DFT results

When the reaction Ru(C2H5)Cp(CO)* → Ru(C2H5)(CO)* + (Cp)* on Ru(0001) is calculated with rev-vdW-DF2 (remark: this method puts whole depositions too far uphill), the ΔE of reaction with adsorbates at infinite separation is -0.72 eV.
We ran ωB97M-V//PBE0-D3(BJ) on gaseous Mo(CO)5(py) (py: pyridine) and found that its ground-state spin multiplicity is 1.
We ran r2SCAN on r2SCAN+rVV10 geometries on a C atom (in C4H10AlO; bonded to H, O and 2 C) of reacted AlMe2(OiPr) (split into C4H10AlO (on O) and CH3 (on Si)) on amorphous SiO2 with 4.1 OH per nm² (coverage 0.69 per nm²) (remark: one small patch, and a learned potential made the glass; the surface is metastable, as it has a lower form; other products may be lower) and found that its ground-state partial charge on C from Bader analysis is 0.55 e, its net Bader charge of the core-ionized carbon atom, core-hole charge included is -0.57 e and its Bader electron gain ΔN of the adsorbate in response to core ionization (overestimates the transferred charge) is 0.10.
When the reaction VO(NH2)3(g) + e⁻ → V(NH2)3⁺(g) + O(g) + 2e⁻ is calculated with CCSD(T)//ωB97X-D3(BJ) (remark: not checked against measurements; some of this molecule's thresholds have a large triples correction), the thermochemical reaction threshold ΔE(0 K) is 13.51 eV.
We ran LAK on r2SCAN geometries on an O atom (bonded to 1 In, 1 Ga and 1 Zn; to 2 In, 1 Ga and 1 Zn without the defect; 3.29 Å from the defect) at an O vacancy holding two H (charge 0; as two H on metals; the missing O was bonded to 2 In and 2 Zn; nearest metals Zn at 1.8 Å, Zn at 2.0 Å, In at 2.2 Å, Ga at 3.4 Å and Ga at 3.5 Å) in amorphous InGaZnO4 (cooled at 270 K/ps) (remark: such values missed their lab check; a learned potential made the glass; includes a lasting rearrangement of the glass) and found that its ¹⁷O NMR quadrupolar coupling parameter C_Q is 4.11 MHz.
When polar orthorhombic (Pca21) Hf0.5Zr0.5O2 with Dy on 6.25% of the cation sites and compensating vacancies on 1.56% of the O sites (stress-free, one quasi-random Hf15Zr15Dy2O63 cell, single domain, axis 1 the long one and 3 along the polarization as counted from fluorite) is calculated with HSE (remark: not checked against measurements), the piezoelectric strain coefficient d33 is -1.6 pm/V, the piezoelectric strain coefficient d31 is -3.3 pm/V, the piezoelectric strain coefficient d32 is -2.2 pm/V, the piezoelectric strain coefficient d15 is -3.5 pm/V, the piezoelectric strain coefficient d24 is 6.4 pm/V and the effective piezoelectric coefficient d33,f of a clamped film along c is -3.15 pm/V.
We ran HSE on Fe on Si's site in 3C-SiC (space group F-43m) (remark: this method missed its lab check on levels) and found that its ZPL position for electron capture by a center of charge 0 is 1.22 eV, its lattice relaxation energy for electron capture by the 0 charge state is 0.28 eV, its ⟨ħω⟩ (e⁻ capture, initial q = 0) is 87 meV, its lower bound on the Huang–Rhys factor S for electron capture in charge state 0 is 3.2, its classical barrier for nonradiative electron capture in the 0 charge state is 0.79 eV and its PL peak position for radiative electron capture by the 0 charge state is 0.94 eV.
When SiMe3(NHSiMe3) adsorbed on bare α-Al2O3(0001) (coverage 0.73 × 10¹⁴ cm⁻², molecular state) is calculated with RPBE-D3//r2SCAN+rVV10 (remark: not checked against measurements), the E_ads (negative for stable adsorption) is -1.90 eV.
We ran harmonic transition-state theory on RPBE//rev-vdW-DF2 on the reaction RuF* → Ru* + F* on Ru/Si-terminated CsCl-type RuSi(110) and found that its log10 k_fwd (s⁻¹) at 200 °C is 3.3, its log10 k_fwd (s⁻¹) at 300 °C is 4.9, its log10 k_fwd (s⁻¹) at 400 °C is 6.0 and its log10(k_rev/s⁻¹) at 300 °C, per site at unit coverages is 6.3.
When a Zn atom (bonded to 5 O; 3.86 Å from the defect) at interstitial H (charge -1; as a hydroxyl; nearest metals Zn at 2.3 Å, Zn at 2.5 Å, Zn at 2.6 Å, In at 2.9 Å and Zn at 2.9 Å) in amorphous 1:1:2 indium-gallium-zinc oxide is calculated with LAK on r2SCAN geometries (remark: such values missed their lab check; a learned potential made the glass; it may ionize in a larger cell; metals trap two of the electrons, and in HSE06 such forms are almost never as stable as charge +1; includes a lasting rearrangement of the glass), the ⁶⁷Zn quadrupolar coupling constant C_Q is 27.6 MHz.
When K on Ge's site in zinc-blende GeSi (space group F-43m) is calculated with r2SCAN with HSE06 band edges + a hydrogenic model with r2SCAN's band mass (remark: not converged with the cell's size), the charge-state transition level (0/-1) referenced to the VBM is 0.03 eV and the charge-state transition level (0/-1) under the CBM is 1.06 eV.
When the reaction Pt(CH3)2(CO)2(g) + 1/3 Si3H8(g) → PtSi(s) + 2 CO(g) + 4/3 H2(g) + 2 CH3(g) is calculated with ωB97M-V with measured sublimation enthalpies and rev-vdW-DF2's formation energy of the solid (remark: this method missed its lab check), the change in enthalpy on reaction, ΔH, at 298 K is 1.25 eV.
When the reaction Ni(CH2CHCH2)Cp(g) + SiH2I2(g) → NiSi(s) + 8/5 CpH(g) + 1/5 H2(g) + 2 HI(g) is calculated with CCSD(T) with measured sublimation enthalpies and rev-vdW-DF2's formation energy of the solid, the change in enthalpy on reaction, ΔH, at 298 K is 0.15 eV.
We ran PBE0-D3(BJ) on r2SCAN+rVV10 geometries on one CO molecule in borophosphosilicate glass (BPSG) with 3 B and 2 P atoms per 14 Si atoms (Si28B6P4O75 cell) (closest guest–host pair C···O at 2.61 Å, in one cell's bottleneck, bounded by a ring of 7 Si, 2 B and 9 O and centred 2.34 Å from the nearest atom of the glass without the guest) (remark: not checked against measurements; the glass is a bond-switching model) and found that its activation energy for permeation, from the gas phase to the top of the easiest path through the glass is 0.51 eV and its diffusion energy barrier ΔE_diff (top of the easiest pathway through the glass, with the lowest-energy site as zero) is 0.78 eV.
We ran optB88-vdW//rev-vdW-DF2 on Rh(CH3C(O)CC(CH3)O)(acac)2 adsorbed on Al/Rh-terminated RhAl(110) (acac: acetylacetonate) (remark: the same calculation in rev-vdW-DF2 missed its lab check; the surface itself rearranges; close to its periodic image, so may depend on the cell's size) and found that its E_f (vs. Rh(s), CH4(g), H2O(g), H2(g)) is 12.85 eV.
We ran PBE0-D3(BJ) on the gas-phase reaction Ga(OH) → Ga + OH (remark: not checked against measurements) and found that its bond dissociation enthalpy at 298 K is 442.1 kJ mol⁻¹ and its entropy of reaction, ΔS_rxn (T = 298 K, P = 1 bar) is 105 J/(mol K).
We ran r2SCAN ΔSCF on a Ti atom (bonded to 1 H at 1.71 Å and 6 N at 2.11 to 2.17 Å; bonded to the added H; 2.1 Å into the electrode from the electrode's outer plane) at interstitial H (3.1 Å into the electrode from the electrode's outer plane) in a stack of TiN(001)–monoclinic HfO2(010)–TiN(001) sandwich structure (remark: atoms' shifts narrowly missed their lab check; one small model of the interface; the stack has a lower, rebuilt form) and found that its Ti 2p core-level shift relative to the same atom in the defect-free structure is -0.02 eV.
When substitutional In at a site 2.4 Å below the Al(111) surface is calculated with RPBE on rescaled rev-vdW-DF2 geometries (remark: the same calculation in rev-vdW-DF2 missed its lab check on pure metals), the substitutional impurity formation energy (μ_In set by gaseous InH3 minus 3/2 H2, μ_Al by bulk solid Al) is -0.95 eV and the E_segr from a like site at 4.7 Å depth to this site (negative if exothermic) is -0.04 eV.
We ran r²SCAN on an O atom (bonded to 3 In; to 4 In without the defect; 3.20 Å from the defect) at an O vacancy holding one H (charge +1; as H on metal; the missing O was bonded to 3 In and 1 Ga; nearest metals In at 1.9 Å, In at 2.5 Å, In at 2.6 Å, Ga at 2.7 Å and Zn at 3.0 Å) in amorphous In-Ga-Zn oxide (In:Ga:Zn = 1:2:1) (remark: such values missed their lab check; a learned potential made the glass; includes a lasting rearrangement of the glass) and found that its ¹⁷O NMR quadrupolar coupling parameter C_Q is 3.17 MHz and its electric-field-gradient (EFG) asymmetry η is 0.66.
We ran r²SCAN on an N dangling bond (backed by two Si) near the interface of Si4O5N2 on Si(001) (4.6 Å into the amorphous Si4O5N2 from interface 2, total charge 0, reaction: N-H + H′2 → N-H′ + HH′) (remark: one path at one site in one model; not checked against measurements) and found that its E_TS − [E(neutral passivated site) + E(H2, gas)] is 3.13 eV and its energy of the final state with respect to the neutral passivated site alone and a free H2 molecule is 0.06 eV.
We ran GGA-PBEsol on V_Zr on the Si/Zr-terminated (001) surface of CrB-type ZrSi (unreconstructed) (remark: the same calculation in r2SCAN missed its lab check on pure metals' adatoms; uses lower magnetic states in which it wasn't relaxed; this ideal face wouldn't be stable in equilibrium) and found that its hopping barrier along [100] is 2.45 eV and its E_a of diffusion ∥ [100], formation energy included, stoichiometric crystal at 300 °C is 3.17 eV.
When P21/c ZrO2 with 3.12% of the cations replaced by Ba, charge-balanced by O vacancies at 1.56% site concentration (-3% biaxial strain relative to the polar phase's (001) plane, lowest-energy orientation for this phase, one Zr31BaO63 SQS cell) is calculated with r²SCAN (remark: not checked against measurements), the calculated E_gap (counting any defect levels) is 4.19 eV.
We ran GGA-PBEsol on zirconium-doped wurtzite AlN (6.25% of the cation sites) with 2.08% compensating cation vacancies ((0001) film, -1% epitaxial strain, one Al44Zr3N48 SQS supercell) (remark: the same calculation in r2SCAN+rVV10 missed its lab check) and found that its high-frequency dielectric constant perpendicular to the c axis is 4.82 and its optical dielectric constant along the c-axis is 5.09.
When a defect pair of a magnesium-for-gallium substitution and the gallium vacancy (Mg_Ga–V_Ga) in gallium nitride (charge -1, spin 3/2, about C1 symmetry, nucleus: Ga with 4 N at 1.93 to 1.95 Å, 5.15 Å from the atom with the most spin) is calculated with HSE (remark: the isotropic part lacks core polarization), the isotropic hyperfine parameter a(⁶⁹Ga) is -33.0 MHz and the b(⁶⁹Ga) (axial hf term, A∥ = a + 2b) is 1.04 MHz.